Simulation summary

compound & symmetry & system & theory & result \\
\hline
ThGe$_{2}$O$_{6}$ & P-31m, No. 162 & - & r2SCAN & total magnetic moment per atom 0.00 μB per atom \\
NiZrF$_{6}$ & Fm-3m, No. 225 & - & r2SCAN & volumetric mass density 3.43 g/cc; formation energy with respect to competing phases 25 meV atom⁻¹; cohesive energy per atom 5.30 eV atom⁻¹ \\
Cs$_{2}$HgPdF$_{6}$ & I4/mmm, No. 139 & ISPIN = 1 & r2SCAN & calculated VBM–CBM gap 1.41 eV \\
LiNbO3-type ZnSnO$_{3}$ & - & - & r2SCAN & total magnetic moment per atom 0.00 μB per atom \\